DFT results

At the r2SCAN, from the Fermi surface level, ordered Hf<sub>0.5</sub>Zr<sub>0.5</sub>Ni [Amm2, orthorhombic] shows a ⟨ω<sub>p</sub>⟩ of 3.72 eV. According to r2SCAN, from the Fermi surface, TaOsIr<sub>2</sub> [Cmcm, orthorhombic] has a ⟨ω<sub>p</sub>⟩ of 4.56 eV. According to r2SCAN, from the Fermi surface, CsNdIr4Si4 [P4/mmm] has a ⟨ω<sub>p</sub>⟩ of 2.96 eV. According to r2SCAN, from the Fermi surface, VCoRu<sub>3</sub>Al<sub>3</sub> [R-3m, rhombohedral] has a ⟨ω<sub>p</sub>⟩ of 3.97 eV. According to r2SCAN, from the Fermi surface, PrRu2Si2 [P4/nmm, no. 129] has a ⟨ω<sub>p</sub>⟩ of 4.02 eV. At the r2SCAN, from the Fermi surface level, Heusler Cu<sub>2</sub>TiAl shows a ⟨ω<sub>p</sub>⟩ of 4.88 eV. According to r2SCAN, from the Fermi surface, Sc2CuAl3 [R-3m] has a ⟨ω<sub>p</sub>⟩ of 4.80 eV. According to r2SCAN, from the Fermi surface, Sc<sub>8</sub>Zr<sub>7</sub>N<sub>6</sub> [R-3m, rhombohedral] has a ⟨ω<sub>p</sub>⟩ of 2.54 eV.